Simulation summary

[r²SCAN+rVV10] Ni2RhIr2 [Cmcm, no. 63]: mean ε2 of the transitions between bands from 800 to 2500 nm = 89.6, mean absorption of a small sphere in water from 700 to 1350 nm = 1.7 μm² per μm³, mean absorption of a small sphere in water from 400 to 700 nm = 7.4 μm² per μm³
[r2SCAN meta-GGA] Pd5CdS [P4/mmm, no. 123]: mean ε2 of the transitions between bands from 800 to 2500 nm = 45.8, mean absorption of a small sphere in water from 700 to 1350 nm = 3.3 μm² per μm³, mean absorption of a small sphere in water from 400 to 700 nm = 17.4 μm² per μm³
[r2SCAN meta-GGA] MgAl5 [Cmcm]: mean ε2 of the transitions between bands from 800 to 2500 nm = 112.3, mean absorption of a small sphere in water from 700 to 1350 nm = 0.7 μm² per μm³, mean absorption of a small sphere in water from 400 to 700 nm = 2.3 μm² per μm³
[r2SCAN meta-GGA] Pd7Te3 [C2/m]: mean ε2 of the transitions between bands from 800 to 2500 nm = 43.3, mean absorption of a small sphere in water from 700 to 1350 nm = 5.0 μm² per μm³, mean absorption of a small sphere in water from 400 to 700 nm = 19.2 μm² per μm³
[r2SCAN meta-GGA] Na4Li8Sn3Sb [R3m, no. 160]: mean ε2 of the transitions between bands from 800 to 2500 nm = 10.1, mean absorption of a small sphere in water from 700 to 1350 nm = 8.0 μm² per μm³, mean absorption of a small sphere in water from 400 to 700 nm = 9.4 μm² per μm³